Computed values

Formula & System & Method & Remark & Transition-state energy relative to the separately adsorbed products [eV] \\
\hline
dissociation of adsorbed SiHCl₃ into adsorbed SiHCl₂ and Cl on the F-covered, Si-terminated NbSi₂(101̄2) surface (16.3 F nm⁻²) & A = 1.53 nm² & rev-vdW-DF2 & this method missed its lab check on clean surfaces' barriers; the surface itself rearranges; the layer rearranges into a higher form than its reference, and a lower one may exist; an adsorbed state may be short-lived; the layer has a lower arrangement that the search missed; the barrier may be too high, as the path starts above the reactants' lowest state; may include a further rebuilding of the surface & 2.64 \\